Calculated properties

| Crystal | Symmetry | Case | Functional | Remark | Result |
|---|---|---|---|---|---|
| GaN (gallium(III) nitride) | - | interstitial Ta, charge state +3, free-carrier scattering neglected, directionally averaged | PBEsol (partly with r²SCAN force constants) + T-matrix and Boltzmann transport | the same calculation in r2SCAN missed its lab check on dopants that give free carriers; the defect's scattering is probably a little low; rough, as a distortion around the defect is nearly unstable | threshold defect concentration (lowering the lattice thermal conductivity at 300 K by 10%) 1.1e+18 cm⁻³; threshold defect concentration (lowering the lattice thermal conductivity at 300 K by 50%) 1.6e+19 cm⁻³ |
| 4H-silicon carbide | - | Mn substitutional on Si, 4H, Si(k) site, charge state -1, 4 unpaired electrons, free-carrier scattering neglected, directionally averaged | HSE06 (partly with r²SCAN force constants) + T-matrix and Boltzmann transport | the same calculation in r2SCAN missed its lab check on dopants that give free carriers; the defect's scattering is probably a little low; leaves out scattering by the defect's spin or reorientation; rough, as its electronic state depends on the k-points | threshold defect concentration (lowering the lattice thermal conductivity at 300 K by 10%) 2.3e+18 cm⁻³; threshold defect concentration (lowering the lattice thermal conductivity at 300 K by 50%) 4.4e+19 cm⁻³ |
| α-gallium(III) oxide | No. 167 | Ni substitutional on Ga, defects with charge -1 and 2 unpaired electrons, no phonon scattering by free carriers, mean over crystal directions | HSE06 (partly with r²SCAN force constants) + T-matrix and Boltzmann transport | the same calculation in r2SCAN missed its lab check on dopants that give free carriers; the defect's scattering is probably a little low; leaves out scattering by the defect's spin or reorientation | threshold defect concentration (lowering the lattice thermal conductivity at 300 K by 10%) 8.2e+20 cm⁻³ |
| monoclinic hafnia | No. 14 | Au substitutional on Hf, defect charge -3, off-center Au resembling an interstitial next to a vacancy, scattering by free carriers excluded, mean over crystal directions | PBEsol (partly with r²SCAN force constants) + T-matrix and Boltzmann transport | the same calculation in r2SCAN missed its lab check on dopants that give free carriers; the defect's scattering is probably a little low; the host's anharmonic force constants fit less well than usual | threshold defect concentration (lowering the lattice thermal conductivity at 300 K by 10%) 1.1e+19 cm⁻³; threshold defect concentration (lowering the lattice thermal conductivity at 300 K by 50%) 1.8e+20 cm⁻³ |
| ZnTe (zinc telluride) | - | N substitutional on Te, charge state -1, free-carrier scattering neglected | PBEsol (partly with r²SCAN force constants) + T-matrix and Boltzmann transport | the same calculation in r2SCAN missed its lab check on dopants that give free carriers; the defect's scattering is probably a little low | threshold defect concentration (lowering the lattice thermal conductivity at 300 K by 10%) 1.9e+19 cm⁻³; threshold defect concentration (lowering the lattice thermal conductivity at 300 K by 50%) 2.2e+20 cm⁻³ |
| zinc-blende Ge0.5Si0.5 | No. 216 | interstitial Cr, ordered configuration, +1 charge state, 5 unpaired spins, carrier scattering excluded | HSE06 (partly with r²SCAN force constants) + T-matrix and Boltzmann transport | the same calculation in r2SCAN missed its lab check on dopants that give free carriers; leaves out scattering by the defect's spin or reorientation; the real, disordered material conducts heat much less well | threshold defect concentration (lowering the lattice thermal conductivity at 300 K by 10%) 6.4e+18 cm⁻³; threshold defect concentration (lowering the lattice thermal conductivity at 300 K by 50%) 9.8e+19 cm⁻³ |
| GaSb (gallium antimonide) | - | Cu substitutional on Ga, charge state -2, free-carrier scattering neglected | PBEsol (partly with r²SCAN force constants) + T-matrix and Boltzmann transport | the same calculation in r2SCAN missed its lab check on dopants that give free carriers; the defect's scattering is probably a little low; the host's gap nearly or wholly closes in this functional | threshold defect concentration (lowering the lattice thermal conductivity at 300 K by 10%) 4.4e+19 cm⁻³; threshold defect concentration (lowering the lattice thermal conductivity at 300 K by 50%) 7e+20 cm⁻³ |
| ZnO (zinc(II) oxide) | - | Cr substitutional on Zn, defects with charge +2 and 2 unpaired electrons, no phonon scattering by free carriers, mean over crystal directions | r²SCAN + T-matrix and Boltzmann transport | this method missed its lab check on dopants that give free carriers; the defect's scattering is probably a little low; leaves out scattering by the defect's spin or reorientation | threshold defect concentration (lowering the lattice thermal conductivity at 300 K by 10%) 3e+19 cm⁻³; threshold defect concentration (lowering the lattice thermal conductivity at 300 K by 50%) 4.3e+20 cm⁻³ |
| InN (indium(III) nitride) | - | Y substitutional on In, neutral charge state, isotropic average | PBEsol (partly with r²SCAN force constants) + T-matrix and Boltzmann transport | the same calculation in r2SCAN missed its lab check; the host's gap nearly or wholly closes in this functional | threshold defect concentration (lowering the lattice thermal conductivity at 300 K by 10%) 2.7e+19 cm⁻³; threshold defect concentration (lowering the lattice thermal conductivity at 300 K by 50%) 4e+20 cm⁻³ |
| ZnInGaO4 (indium gallium zinc oxide) | No. 160 | oxygen monovacancy (V_O), ordered structure, O site coordinated by 1 Ga and 3 Zn, neutral charge state, directionally averaged | HSE06 (partly with r²SCAN force constants) + T-matrix and Boltzmann transport | the same calculation in r2SCAN missed its lab check; the real, disordered material conducts heat much less well; a lower structure may have been missed; this charge state may not be the stable one | threshold defect concentration (lowering the lattice thermal conductivity at 300 K by 10%) 3.7e+19 cm⁻³; threshold defect concentration (lowering the lattice thermal conductivity at 300 K by 50%) 8.8e+20 cm⁻³ |
| alpha-Al2O3 | R-3c | H on O's site, charge -2, 1 unpaired electron, H relaxed off the site, like an interstitial beside a vacancy, no free-carrier scattering, averaged over directions | HSE06 (partly with r²SCAN force constants) + T-matrix and Boltzmann transport | the same calculation in r2SCAN missed its lab check on dopants that give free carriers; the defect's scattering is probably a little low; leaves out scattering by the defect's spin or reorientation | threshold defect concentration (lowering the lattice thermal conductivity at 300 K by 10%) 1.6e+19 cm⁻³; threshold defect concentration (lowering the lattice thermal conductivity at 300 K by 50%) 2.3e+20 cm⁻³ |
| AlSb | F-43m | interstitial Zn, neutral | r²SCAN + T-matrix and Boltzmann transport | this method missed its lab check | threshold defect concentration (lowering the lattice thermal conductivity at 300 K by 10%) 4.1e+18 cm⁻³; threshold defect concentration (lowering the lattice thermal conductivity at 300 K by 50%) 5.8e+19 cm⁻³ |
| bixbyite indium(III) oxide | No. 206 | Sc substitutional on In, In site with C2 symmetry, charge state +2, free-carrier scattering neglected | PBEsol (partly with r²SCAN force constants) + T-matrix and Boltzmann transport | the same calculation in r2SCAN missed its lab check on dopants that give free carriers; the defect's scattering is probably a little low | threshold defect concentration (lowering the lattice thermal conductivity at 300 K by 10%) 7.7e+19 cm⁻³ |
| cubic BAs | F-43m | Mo on B's site, neutral, 1 unpaired electron | r²SCAN + T-matrix and Boltzmann transport | this method missed its lab check; leaves out scattering by the defect's spin or reorientation; rough, as its electronic state depends on the k-points | threshold defect concentration (lowering the lattice thermal conductivity at 300 K by 10%) 4e+17 cm⁻³; threshold defect concentration (lowering the lattice thermal conductivity at 300 K by 50%) 4.3e+18 cm⁻³ |
| β-silicon nitride | No. 176 | Hf substitutional on Si, charge state -2, free-carrier scattering neglected, directionally averaged | HSE06 (partly with r²SCAN force constants) + T-matrix and Boltzmann transport | the same calculation in r2SCAN missed its lab check on dopants that give free carriers; the defect's scattering is probably a little low; this method makes the pure crystal's conductivity far too high; a defect's relative effect may be much too large | threshold defect concentration (lowering the lattice thermal conductivity at 300 K by 10%) 1.2e+18 cm⁻³; threshold defect concentration (lowering the lattice thermal conductivity at 300 K by 50%) 1.9e+19 cm⁻³ |
| wurtzite AlN | P63mc | Pd on Al's site, charge -3, no free-carrier scattering, averaged over directions | r²SCAN + T-matrix and Boltzmann transport | this method missed its lab check on dopants that give free carriers; the defect's scattering is probably a little low | threshold defect concentration (lowering the lattice thermal conductivity at 300 K by 10%) 2e+18 cm⁻³; threshold defect concentration (lowering the lattice thermal conductivity at 300 K by 50%) 2.8e+19 cm⁻³ |